(0001)-oriented α-quartz SiO2 with 2 F in place of each of 4.9 O atoms per nm² of its originally bare, siloxane-bridged surface, reaction O(surface) + 2 HF(g) → 2 F(surface) + H2O(g), 1.44 nm² supercell / HSE06//r²SCAN+rVV10 (remark: not checked against measurements; a rebuilt layer, which a real surface needn't reach) / mean reaction energy (from zero up to this coverage): -1.46 eV / mean reaction energy (from 3.5 per nm² up to this coverage): -1.48 eV